With r2SCAN molecular dynamics, we obtain for one impact of a neutral 50 eV Kr atom on bare monoclinic HfO2(-111) (incident along the normal, aimed at a point 0.1 Å from the highest Hf atom, on a line that passes 1.69 Å from O at the top and 0.10 Å from Hf 0.9 Å below the top, slab at 0 K) (remark: one trajectory, not a mean) a final kinetic energy Ek of the atoms left behind after a 467 fs simulation of 11.64 eV, an end-of-run PE gain (after 467 fs) of 14.88 eV and an energy extracted by the damping forces emulating the rest of the solid over the whole 467 fs run of 14.98 eV.
Calculations on one impact of a neutral 25 eV Ar atom on Si(100)-(2×1), with one H on each dimer atom, after adding 5.1 HCl per nm² (incident along the surface normal, aim point 0.1 Å from the topmost Si, trajectory 1.65 Å from Cl (1.1 Å above the top) and 0.10 Å from a top Si, T = 0 K) with r2SCAN molecular dynamics (remark: one trajectory, not a mean) yield a final kinetic energy Ek of the atoms left behind after a 588 fs simulation of 3.31 eV, an end-of-run PE gain (after 588 fs) of 9.46 eV and an energy extracted by the damping forces emulating the rest of the solid over the whole 588 fs run of 8.46 eV.
With r2SCAN molecular dynamics, we obtain for one impact of a neutral 25 eV O atom on bare TiN(100) slab (incident along the normal, aimed at a point 0.1 Å from the highest Ti atom, on a line that passes 0.10 Å from Ti 0.2 Å below the top and 0.10 Å from N 2.2 Å below the top, slab at 0 K) (remark: the pseudopotentials make the closest collision's repulsion too high; one trajectory, not a mean) a final kinetic energy Ek of the atoms left behind after a 169 fs simulation of 5.46 eV, an end-of-run PE gain (after 169 fs) of 6.69 eV and an energy extracted by the damping forces emulating the rest of the solid over the whole 169 fs run of 2.56 eV.
Calculations on one impact of a neutral 25 eV Cl atom on reconstructed β-Si3N4(0001) surface, free of adsorbates (normal incidence, impact line 1.78 Å from a N atom 0.8 Å below the top and 0.46 Å from a Si atom 1.9 Å below the top, slab at 0 K) with r2SCAN molecular dynamics (remark: one trajectory, not a mean) yield a final kinetic energy Ek of the atoms left behind after a 638 fs simulation of 1.21 eV, an end-of-run PE gain (after 638 fs) of -0.03 eV and an energy extracted by the damping forces emulating the rest of the solid over the whole 638 fs run of 23.73 eV.
Calculations on one impact of a neutral 5 eV F atom on bare (110) face of Mo (incidence along the surface normal, lateral distance 0.87 Å to an Mo atom at the top and 0.84 Å to an Mo atom 2.1 Å below the top, slab temperature 0 K) with r2SCAN molecular dynamics (remark: one trajectory, not a mean) yield a final kinetic energy Ek of the atoms left behind after a 623 fs simulation of 2.83 eV, an end-of-run PE gain (after 623 fs) of -2.44 eV and an energy extracted by the damping forces emulating the rest of the solid over the whole 623 fs run of 4.56 eV.
With r2SCAN molecular dynamics, we obtain for one impact of a neutral 15 eV Ar atom on bare MgO(100) slab (incident along the normal, on a line that passes 1.09 Å from O at the top and 1.11 Å from Mg at the top, slab at 0 K) (remark: the total energy wasn't well conserved; one trajectory, not a mean) a final kinetic energy Ek of the atoms left behind after a 238 fs simulation of 4.62 eV, an end-of-run PE gain (after 238 fs) of 4.28 eV and an energy extracted by the damping forces emulating the rest of the solid over the whole 238 fs run of 2.59 eV.